{"compound": "interstitial C near the interfaces of SiO2 on 4H-SiC(0001) and (000-1)", "system": "1.0 Å into the amorphous SiO2 from interface 1, the Si face, (0001), of 4H-SiC against SiO2, bonded to 1 H + 1 O + 1 Si at charge +2, bonded to 1 O + 3 Si at charge -2", "method": "TASK", "remark": "one site in one model; one charge is only metastable; includes a wider rearrangement of the stack; the same calculation in HSE06 missed its lab check", "E(-1/-2) − EV in terms of the 4H-SiC valence band edge [eV]": 3.12}